Computed values

rhodium (111) surface, bare before adsorption, with 5.4 × 10¹⁴ Cl atoms/cm² adsorbed, removal of one surface atom as RhCl3(g), lateral cell area of 0.75 nm² | RPBE//r2SCAN+rVV10 (remark: not checked against measurements; an upper bound; r2SCAN+rVV10's magnetism here may be an artefact) | energy of removal at the most favourable site found, using surface ligands where any are needed: 5.15 eV
initially bare 4H-SiC(11-20), after adsorbing 1.9 F per nm², removal of one surface atom as SiF(g), 1.07 nm² cell | rev-vdW-DF2//r2SCAN+rVV10 (remark: not checked against measurements; an upper bound) | energy of removal at the most favourable site found, using surface ligands where any are needed: 5.31 eV